r²SCAN+rVV10 predicts that Co₂CuSe₃ (#160) has a calculated density of 6.87 g/cc, an energy above the convex hull of competing phases of 130 meV/atom and a cohesive energy (E_coh) of 3.90 eV per atom.